{"compound": "amorphous Si3N4 with 4.3 F and 4.3 NH per nm²", "system": "reaction HfCp(NMe2)3 → Hf(C5H5)(NMe2)2* + NMe2* (opening one of the surface's Si-N bonds; HfCp(NMe2)3 = (cyclopentadienyl)tris(dimethylamido)hafnium), 1.16 nm² cell, gas at 10 Pa", "method": "transition-state theory on rev-vdW-DF2//r2SCAN+rVV10", "remark": "this method missed its lab check on sticking probabilities; a higher saddle may lie on the way; crowded by its periodic images; its edge-sharing tetrahedra may be unusually reactive; one patch of a glass that a learned potential made; the adsorbed molecule has a nearly broken bond; the saddle covers only part of the step; the slab has a lower form; with estimated vibrations", "log10 of the forward rate constant from the adsorbed state (s⁻¹) at 250 °C": 10.1}
{"compound": "alpha-quartz SiO2", "system": "H–As defect pair (H(i)–As(Si)), spin magnetic moments of 0 and 1 μB in charge states 0 and -1, respectively", "method": "HISS", "remark": "it has rearranged away from the named sites; one charge is never the lowest (negative U); one vibration describes it poorly; from an extrapolated curve; such values missed their lab check", "HR factor, q = -1, starting at the q = 0 geometry": 89}
{"compound": "a-InGaZnO4 (cooled at 270 K/ps) with interstitial H", "system": "site average", "method": "HSE06 + transition-state theory with r2SCAN prefactors", "remark": "a learned potential made the glass; not checked against measurements; only 14 of 32 sites gave a value; in r2SCAN it would probably ionise first at some sites; a larger cell would probably lower r2SCAN's barrier at some sites", "log10 of the hop rate (s⁻¹) for the lowest-barrier jump of metal-bound H to form a hydroxyl, charge state -1, 100 °C": -0.1, "log10 of the hop rate (s⁻¹) for the lowest-barrier jump of metal-bound H to form a hydroxyl, charge state -1, 250 °C": 3.7, "log10 of the hop rate (s⁻¹) for the lowest-barrier jump of metal-bound H to form a hydroxyl, charge state -1, 400 °C": 5.9}
{"compound": "Sr impurity replacing Zr at the 180° DW on (010) in the polar o-phase (Pca2_1) of ZrO2", "system": "tetragonal order retained and polar layers in registry across the DW, defect charge -2, site (0, 0, 0) of the nonpolar reference cell, 1 defect/54 Å² of DW, DW propagation by intra-tetrahedral O displacement", "method": "PBEsol on r2SCAN+rVV10 geometries", "remark": "not checked against measurements; the periodic cell distorts the wall's potential step; the wall slides freely from some places; uncorrected for its images' field, which can attract the wall", "energy barrier for the domain wall to step through the defect in the easier direction [eV]": 0.116, "barrier to the wall stepping through the defect in the less favorable direction [eV]": 0.139, "overall migration barrier of the domain wall past the defect in the easier direction [eV]": 0.304, "Ea for domain-wall motion past the defect (overall, hard direction) [eV]": 0.348}
{"compound": "hydroxyl-terminated α-Al2O3(0001) (15.3 μ-OH/nm²)", "system": "band of the bend of OH bonded to two Al (the 4th highest in wavenumber of 4 such; one mode per cell) at the reacting site before the step O-H* + SiMe3Cl → O-SiMe3* + HCl, simulation cell of 1.4 nm²", "method": "DFT-PBEsol", "remark": "not checked against measurements; less sure, as it couples to atoms that were held; rough, from few k-points", "infrared band strength per cell, summed over the two in-plane axes [km/mol]": 660}
{"compound": "tetragonal (P42/nmc) HfO2 doped with Sn on 6.25% of the cation sites, plus uncompensated vacancies on 3.12% of the O sites", "system": "zero pressure, one Hf30Sn2O62 SQS", "method": "hybrid DFT (HSE06)", "remark": "not checked against measurements; the tetragonal cell is distorted, and is tetragonal only on average", "calculated bandgap (counting any defect levels) [eV]": 3.99}
{"compound": "amorphous Al2O3 on amorphous InGaZn4O7", "system": "Zn atom (bonded to 4 O at 1.89 to 2.07 Å and 1 Zn at 2.70 Å; 3.2 Å from the defect's centre; 4.4 Å into the amorphous InGaZn4O7 from the interface) at C on O's site with added H (charge +3; 1.8 Å into the amorphous InGaZn4O7 from the interface) in a stack", "method": "HSE06 ΔSCF", "remark": "atoms' shifts narrowly missed their lab check; one small model of the interface; includes a wider rearrangement of the stack; a lower structure may be missing", "core-level shift (CLS) of Zn 2p from its mean binding energy inside the pristine (defect-free) amorphous InGaZn4O7 [eV]": 0.94}
{"compound": "cyclo[CCH2CHCHCHCH2CH2CH] adsorbate on IrSi(011) with Si termination (axes b < a < c)", "method": "r2SCAN+rVV10//rev-vdW-DF2", "remark": "the same calculation in rev-vdW-DF2 missed its lab check", "E_form using CH4 gas and H2 gas as references [eV]": 8.33}
{"compound": "Ru", "space_group": "P63/mmc, hexagonal", "system": "foreign Al atom on the (0001) crystal face, close-packed A step with fourfold microfacet, stepped (01-19) without reconstruction (A and B steps alternate, average terrace width 10.5 Å), substitutional Al_Ru in the topmost layer at the terrace center, 8.1 Å of step per Al", "method": "DFT-PBEsol", "Δz above the unrelaxed top layer of the terrace [Å]": 0.08, "minimum Al-Ru distance [Å]": 2.70}
{"compound": "Y on Si's site in a stack of amorphous SiO2 between Mo(110) electrodes with 1.8 more O per nm²", "system": "3.9 Å from the electrode's outer plane at interface 1, in the amorphous SiO2, at a site bonded to 4 O, 8.9×10¹³ per cm²", "method": "DFT-PBEsol", "remark": "one site in one model; the defect moves or rebonds away from this site; includes a wider rearrangement of the stack; only its sign was checked against measurements", "ΔΦB,n (> 0 when the effective work function increases) [eV]": 0.42}
{"compound": "a free-standing (10-10) film of 7 cation layers cut from wurtzite (P63mc) GaN", "system": "bare", "method": "one-shot HSE06 on r2SCAN+rVV10 orbitals and geometries", "remark": "not checked against measurements; the k-mesh can miss a band edge", "electron affinity from the bulk CBM, averaged over both surfaces [eV]": 3.44}
{"compound": "isolated Ta adatom on the bare TiN(100) surface", "method": "r2SCAN+rVV10", "remark": "this method missed its lab check on barriers; the program warned about an electronic state", "Ed (hopping, easiest direction) [eV]": 0.478}